Computed values

Task: estimate the DFT-r2SCAN result for the (11-20) face of LiNbO3-type zinc metastannate (top layer O, then O and O).
Answer: surface energy γ 1.59 J/m²

Task: estimate the r²SCAN+U+rVV10 result for the (10-110) surface of CdCl2-type NiI2 (R-3m) (ending in I over Ni).
Answer: surface energy γ 0.24 J/m²

Task: estimate the DFT-r2SCAN result for the (010) face of beta-erbium disilicate (top layer Er, then 2 O).
Answer: surface energy γ 1.52 J/m²

Q: What does DFT-r2SCAN give for the (110) face of orthorhombic Ta₂ZrC (Cmmm) (top layer half a plane of Zr, then Ta)?
A: The surface energy γ is 2.70 J/m².

Task: estimate the DFT-r2SCAN result for the (001) surface of Zr2O(AsO4)2 (C2/m) (ending in ZrO3 over OAs).
Answer: surface energy γ 0.75 J/m²

Task: estimate the r²SCAN+rVV10 result for the (10-14) face of rhombohedral TbRbS₂ (R-3m) (top layer S, then RbTb).
Answer: surface energy γ 0.52 J/m²

Task: estimate the DFT-r2SCAN result for the (10-10) face of trigonal In₂AuPt (P-3m1) (top layer In, then PtAu).
Answer: surface energy γ 0.79 J/m²

Task: estimate the DFT-r2SCAN result for the (11-20) face of hexagonal TiAlLa₃S₇ (P6₃) (top layer La, then LaS₂).
Answer: surface energy γ 0.74 J/m²

Task: estimate the r²SCAN+rVV10 result for the (010) surface of BaAu2SnS4 (C2221) (ending in Ba over 2 S).
Answer: surface energy γ 0.49 J/m²

Task: estimate the DFT-r2SCAN result for the (110) face of tetragonal AlGaTeO₆ (P4₂nm) (top layer 3 O, then Ga₂Al₂Te₂O₆).
Answer: surface energy γ 1.47 J/m²

Task: estimate the r²SCAN+rVV10 result for the (100) face of cubic BiBa₃O (Pm-3m) (top layer half a plane of Ba₂O, then BaBi).
Answer: surface energy γ 0.57 J/m²

Q: What does r²SCAN+rVV10 give for the (201) face of monoclinic Zr₂SeS₃ (C2/m) (top layer S, then S, Zr, S and Zr)?
A: The surface energy γ is 0.35 J/m².

Task: estimate the r²SCAN+rVV10 result for the (010) face of orthorhombic thallium lead iodide (TlPbI₃) (Cmcm) (top layer half a plane of Tl, then 2 I).
Answer: surface energy γ 0.22 J/m²

Q: What does DFT-r2SCAN give for the (001) face of orthorhombic Pt₃Ta (Pmmn) (top layer 2 Pt, then TaPt)?
A: The surface energy γ is 1.95 J/m².

Task: estimate the DFT-r2SCAN result for the (101) face of tetragonal Cu₄Ti₂Sc (I4/mmm) (top layer half a plane of Sc, then Cu).
Answer: surface energy γ 2.12 J/m²

Task: estimate the DFT-r2SCAN result for the (100) face of triclinic PdAgF₆ (P-1) (top layer F, then 2 F).
Answer: surface energy γ 0.22 J/m²